According to ωB97X-D3(BJ), gaseous AlMe3(NMe3)⁺ (doublet, cation of: trimethyl(trimethylamine)aluminium) has a maximum C-Al-N angle of 111 degrees.